Calculated properties

formula & case & theory & remark & result \\
\hline
OH-terminated amorphous HfO$_{2}$ (6.7 OH nm⁻²) & Si atom (in SiH2; bonded to 2 H, and to 2 O of the surface) of reacted SiH2 (turned into H3OSi (with OH from the slab, on O)), coverage = 0.84/nm2 & PBEsol ΔSCF on r²SCAN+rVV10 geometries & its lab check passed, but had no case like this; one small patch, and a learned potential made the glass; other products may be lower; less sure, as electrons probably drifted into a level that the hole pulls down & E$_{B}$(Si 2p3/2) (adsorbate-free surface E$_{vac}$ = 0, calibrated to one experimental line) 105.84 eV \\
Cl-terminated Si(100)-(2×1) (one Cl per dimer atom) & surface Si atom (bonded to Cl and 2 Si, and to B of the adsorbate; 1.8 Å below the adsorbate-free surface's top heavy atom) beside reacted BH3 (inserted into a surface Si-Si bond), coverage = 0.85/nm2 & HSE06 ΔSCF on r²SCAN+rVV10 geometries & its lab check passed, but had no case like this; other products may be lower & E$_{B}$(Si 2p3/2) (adsorbate-free surface E$_{vac}$ = 0, calibrated to one experimental line) 106.93 eV; ΔBE(Si 2p3/2) vs. the substrate peak 1.86 eV \\
bare (-111) surface of monoclinic ZrO$_{2}$ & Si atom (in C3H9Si; bonded to 3 C, and to O of the surface) of reacted SiMe3(OMe) (split into C3H9Si (on O) and CH3O (on Zr)), coverage = 0.75/nm2 & HSE06 ΔSCF on r²SCAN+rVV10 geometries & its lab check passed, but had no case like this; other products may be lower & E$_{B}$(Si 2p3/2) (adsorbate-free surface E$_{vac}$ = 0, calibrated to one experimental line) 106.07 eV \\
α-cristobalite SiO2(101) with 2.4 OSiMe3 and 2.4 OH per nm² & Si atom (in a molecule with no bond to the surface; bonded to 3 O and C) of intact adsorbed (3-aminopropyl)triethoxysilane, coverage 0.61 per nm² & PBEsol ΔSCF on r²SCAN+rVV10 geometries & its lab check passed, but had no case like this; one of several forms of this termination & E$_{B}$(Si 2p3/2) (adsorbate-free surface E$_{vac}$ = 0, calibrated to one experimental line) 106.36 eV; ΔBE(Si 2p3/2) vs. the substrate peak -1.22 eV \\
clean C54-TiSi$_{2}$(001) slab & Si atom (in SiH2; bonded to 2 H, and to 2 Si and 2 Ti of the surface) of reacted SiH3Cl (split into SiH3 (on Si and Ti) and Cl (on Ti)), coverage = 0.64/nm2 & PBEsol ΔSCF on r²SCAN+rVV10 geometries & its lab check passed, but had no case like this; the thin slab distorts; the surface is metastable, as it has a lower form; other products may be lower & binding energy of the Si 2p3/2 photoemission line (zero at the Fermi level, calibrated using one measured line) 100.05 eV; ΔBE(Si 2p3/2) vs. the substrate peak 0.90 eV \\
bare β-Si3N4(0001) & surface Si atom (bonded to 3 N and H; 0.4 Å below the adsorbate-free surface's top heavy atom) beside reacted SiHMe3 (split into C2H7Si (on N and Si) and CH3 (on Si)), coverage 0.67 per nm² & r²SCAN ΔSCF on r²SCAN+rVV10 geometries & its lab check passed, but had no case like this; the surface is metastable, as it has a lower form; other products may be lower & E$_{B}$(Si 2p3/2) (adsorbate-free surface E$_{vac}$ = 0, calibrated to one experimental line) 106.96 eV; ΔBE(Si 2p3/2) vs. the substrate peak 0.15 eV; ΔBE_initial(Si 2p3/2) vs. substrate peak 0.23 eV; final-state (screening) contribution to the Si 2p3/2 binding energy shift from the substrate line -0.08 eV \\
uncovered (100) face of Si$_{0.5}$Ge$_{0.5}$, reconstructed into asymmetric dimers with primitive (2×2) periodicity & Si atom (bonded to 3 H and N; one of 3 alike) of intact adsorbed trisilylamine, coverage = 0.82/nm2 & PBEsol ΔSCF on r²SCAN+rVV10 geometries & its lab check passed, but had no case like this; one random arrangement of the alloy; at best metastable, as a reacted form is lower & E$_{B}$(Si 2p3/2) (adsorbate-free surface E$_{vac}$ = 0, calibrated to one experimental line) 106.44 eV; ΔBE(Si 2p3/2) vs. the substrate peak 2.15 eV \\
Si-terminated bare CoSi$_{2}$(111) surface (outermost trilayer Si-Co-Si) & surface Si atom (bonded to 3 Co and 2 Si, and to Cl and W of the adsorbate; level with the adsorbate-free surface's top heavy atom; one of 2 alike) beside intact adsorbed WCl5, coverage = 0.91/nm2 & PBEsol ΔSCF on r²SCAN+rVV10 geometries & its lab check passed, but had no case like this; may be in another magnetic state; at best metastable, as a reacted form is lower & binding energy of the Si 2p3/2 photoemission line (zero at the Fermi level, calibrated using one measured line) 99.62 eV; ΔBE(Si 2p3/2) vs. the substrate peak 0.04 eV \\
bare Ge(100) slab with p(2×2) dimer buckling & Si atom (bonded to 3 Cl and Si, and to Ge of the surface) of intact adsorbed Si2Cl6, coverage = 0.78/nm2 & r²SCAN ΔSCF on r²SCAN+rVV10 geometries & its lab check passed, but had no case like this; at best metastable, as a reacted form is lower & E$_{B}$(Si 2p3/2) (adsorbate-free surface E$_{vac}$ = 0, calibrated to one experimental line) 106.45 eV \\
clean NiSi(010) surface (indexed in Pnma with b as the shortest axis) & surface Si atom (bonded to 4 Ni and Si, and to O of the adsorbate; level with the adsorbate-free surface's top heavy atom) beside intact adsorbed AlMe2(OiPr), coverage = 0.44/nm2 & PBEsol ΔSCF on r²SCAN+rVV10 geometries & its lab check passed, but had no case like this; the thin slab distorts; the surface is metastable, as it has a lower form; at best metastable, as a reacted form is lower & binding energy of the Si 2p3/2 photoemission line (zero at the Fermi level, calibrated using one measured line) 100.25 eV; ΔBE(Si 2p3/2) vs. the substrate peak 0.48 eV \\
clean TiN(100) & Si atom (bonded to 3 H and Cl, and to N of the surface) of intact adsorbed SiH3Cl, coverage = 0.86/nm2 & r²SCAN ΔSCF on r²SCAN+rVV10 geometries & its lab check passed, but had no case like this; at best metastable, as a reacted form is lower & binding energy of the Si 2p3/2 photoemission line (zero at the Fermi level, calibrated using one measured line) 102.06 eV \\